Calculated properties

Ba3Pb2Nb4O15 (P3m1) / HSE06+BSE / binding energy E_b of the lowest-energy direct exciton: 0.554 eV / lowest optically allowed excitonic transition energy: 3.803 eV / refractive index at 589 nm including excitonic effects: 2.463
Cl (Cmce), +2.25% uniaxial strain along [100] / G0W0+BSE / binding energy E_b of the lowest-energy direct exciton: 3.373 eV
KAt (F-43m) / HSE06+BSE / binding energy E_b of the lowest-energy direct exciton: 1.079 eV / lowest optically allowed excitonic transition energy: 3.073 eV / refractive index at 589 nm including excitonic effects: 1.932
Sc3AlIn2F14 (Imm2) / HSE06+BSE / binding energy E_b of the lowest-energy direct exciton: 1.058 eV / R(589 nm): 8.292 % / real refractive index (589 nm): 1.809
C8H10P2 (P2_1/c) / HSE06+BSE / binding energy E_b of the lowest-energy direct exciton: 2.266 eV
ZnAc2O4 (I4/mmm) / HSE06+BSE / binding energy E_b of the lowest-energy direct exciton: 0.364 eV / refractive index at 589 nm including excitonic effects: 2.102
rock-salt CaO (Fm-3m), -1.2% uniaxial strain along [110] / HSE06+BSE / binding energy E_b of the lowest-energy direct exciton: 0.472 eV / lowest optically allowed excitonic transition energy: 5.171 eV / refractive index at 589 nm including excitonic effects: 2.018 [experiment: unstrained CaO (cubic, Fm-3m): refractive index 1.8396 (single crystal, at 589 nm, 298 K)]
BiAsO4 (I4_1/amd), in the BiTaO4 lattice / HSE06+BSE / binding energy E_b of the lowest-energy direct exciton: 0.425 eV / lowest optically allowed excitonic transition energy: 4.074 eV / E_onset (α = 10 μm⁻¹): 3.881 eV / R(589 nm): 16.67 % / real refractive index (589 nm): 2.380 [experiment: unstrained BiAsO4 (tetrarooseveltite, scheelite type, I41/a): refractive index 2.2 (at 589 nm, mean index)]
KHSO3 (P-1) / HSE06+BSE / binding energy E_b of the lowest-energy direct exciton: 2.165 eV / lowest optically allowed excitonic transition energy: 4.511 eV / refractive index at 589 nm including excitonic effects: 1.716
Ta2O5 (C2/m), +2.4% strain along [001], no Poisson relaxation / G0W0+BSE / binding energy E_b of the lowest-energy direct exciton: 0.772 eV / lowest optically allowed excitonic transition energy: 4.968 eV / refractive index at 589 nm including excitonic effects: 1.940 [experiment: unstrained Ta2O5 (phase not stated): refractive index 2.28 (at 400 nm)]
GaSCl (Amm2), +1.5% biaxial (001) strain at constant perpendicular cell length / HSE06+BSE / binding energy E_b of the lowest-energy direct exciton: 0.931 eV / lowest optically allowed excitonic transition energy: 3.507 eV / refractive index at 589 nm including excitonic effects: 2.143
H2TeNF5 (P2_1), at 1.5 GPa / G0W0+BSE / binding energy E_b of the lowest-energy direct exciton: 2.470 eV / lowest optically allowed excitonic transition energy: 4.530 eV / refractive index at 589 nm including excitonic effects: 1.513
In2TiF6 (P-3m1), +1.6% uniaxial strain parallel to [1-100] / HSE06+BSE / binding energy E_b of the lowest-energy direct exciton: 1.027 eV / lowest optically allowed excitonic transition energy: 3.024 eV / refractive index at 589 nm including excitonic effects: 2.159
Mg2ZnGeO4 (C2/m) / HSE06+BSE / binding energy E_b of the lowest-energy direct exciton: 0.726 eV / lowest optically allowed excitonic transition energy: 2.800 eV / E_onset (α = 10 μm⁻¹): 2.658 eV / R(589 nm): 17.76 % / real refractive index (589 nm): 2.457
MgNb2O6 (P-31m) / G0W0+BSE / binding energy E_b of the lowest-energy direct exciton: 0.940 eV / lowest optically allowed excitonic transition energy: 4.137 eV / refractive index at 589 nm including excitonic effects: 2.312
C4H12F4O2Se2Sn2 (P-1) / HSE06+BSE / binding energy E_b of the lowest-energy direct exciton: 1.559 eV / lowest optically allowed excitonic transition energy: 3.411 eV / refractive index at 589 nm including excitonic effects: 1.960
pyrochlore La2Zr2O7, +2.4% biaxial (111) strain at constant perpendicular cell length / HSE06+BSE (remark: doubtful) / binding energy E_b of the lowest-energy direct exciton: 0.462 eV / refractive index at 589 nm including excitonic effects: 2.139
C8H4N2 (P2_1/c), at 1.5 GPa / HSE06+BSE / binding energy E_b of the lowest-energy direct exciton: 0.942 eV / lowest optically allowed excitonic transition energy: 3.122 eV / refractive index at 589 nm including excitonic effects: 2.024
alpha-quartz GeO2 (P3121) / HSE06+BSE / binding energy E_b of the lowest-energy direct exciton: 0.817 eV / lowest optically allowed excitonic transition energy: 4.808 eV / refractive index at 589 nm including excitonic effects: 1.800 [experiment: refractive index 1.735 (quartz)]
CuBC4N4 (P-43m) / HSE06+BSE / binding energy E_b of the lowest-energy direct exciton: 1.621 eV / lowest optically allowed excitonic transition energy: 3.367 eV / refractive index at 589 nm including excitonic effects: 1.925
CIN (Pmmn) / HSE06+BSE / binding energy E_b of the lowest-energy direct exciton: 1.853 eV / refractive index at 589 nm including excitonic effects: 1.945
CaTiSiGeO7 (P1), in the CaZrSiGeO7 lattice / HSE06+BSE / binding energy E_b of the lowest-energy direct exciton: 1.227 eV / lowest optically allowed excitonic transition energy: 3.353 eV / refractive index at 589 nm including excitonic effects: 2.057
C4H5F3O3 (P-1), at 6 GPa / HSE06+BSE / binding energy E_b of the lowest-energy direct exciton: 3.581 eV / lowest optically allowed excitonic transition energy: 5.529 eV / refractive index at 589 nm including excitonic effects: 1.627
tetragonal CHN (I4mm), at 1 GPa / HSE06+BSE / binding energy E_b of the lowest-energy direct exciton: 4.129 eV / lowest optically allowed excitonic transition energy: 5.318 eV / refractive index at 589 nm including excitonic effects: 1.660